Calculated properties

## monoclinic SnSe$_{2}$O$_{6}$ in P2$_{1}$/c, monoclinic, (100) biaxial strain, ε = +1.2%
LDA results
E(ε) − E(0): 0.607 meV/atom
avg. in-plane stress (+ = tension): 0.641 GPa

## MgHf2Ir3 in P4/mmm, on the lattice of MgNb2Ir3
HSE06 results
theoretical band-gap energy: 0.00 eV